TlCl (thallium chloride) (Fm-3m), (001)-oriented surface, 9.8 Å film / PBE0@PBE / EA: 2.15 eV
(10-10) SnMg2S3 surface (P-3m1), 6.6 Å film / HSE06@PBE / EA: 3.27 eV
(100) Zn5S4Te surface (I-4m2), 5.9 Å film / r2SCAN / EA: 3.45 eV
SnO2 (tin dioxide) (P3221), (0001)-oriented surface, 8.5 Å film / PBE / EA: 5.76 eV [observed: SnO2 (P42/mnm): electron affinity 4.5 eV]
W5S6Se4 (Cm), sheet, 1 layer / PBE+D3(BJ) / EA: 3.56 eV
(100) AlAgLi2N2 surface (Pmn21), 6.4 Å film / HSE06@PBE (remark: doubtful: the cells may differ in a second way, such as a distortion that only some of them made, so their differences needn't come from the stated change) / EA: 1.65 eV
(001) rock salt silver chloride surface, 16.3 Å film / PBE0@PBE / EA: 3.66 eV [observed: AgCl (Fm-3m): electron affinity 3 eV]
(110) cubic boron nitride surface, 3.8 Å film / PBE0@PBE / EA: 4.90 eV [observed: BN (cubic, F-43m): electron affinity -0.3 eV]
(001) TaCuS3 surface (Pnma), 5.8 Å film / PBEsol / EA: 5.10 eV
Ge2PBr (Pmn21), sheet, 2 layers / HSEsol / EA: 4.25 eV
MgIn2Se4 (magnesium indium selenide) (R-3m), sheet, 1 layer / r2SCAN / EA: 4.33 eV
HfSSe (P3m1), sheet, 2 layers / PBE / EA: 5.13 eV
BiSbSe3 (R3m), sheet, 2 layers / PBE+D3(BJ) (remark: doubtful) / EA: 5.04 eV
InAs (indium arsenide) (Pa-3), (001)-oriented surface, 7.4 Å film / r2SCAN (remark: doubtful: the cells may differ in a second way, such as a distortion that only some of them made, so their differences needn't come from the stated change) / EA: 3.95 eV [observed: InAs (zincblende, F-43m): electron affinity 4.9 eV (298 K)]
(010) InScY2N4 surface (C2/m), 5.0 Å film / PBEsol / EA: 3.26 eV
(111) vacancy-ordered double perovskite cesium hexachlorostannate surface, 6.0 Å film / r2SCAN / EA: 3.59 eV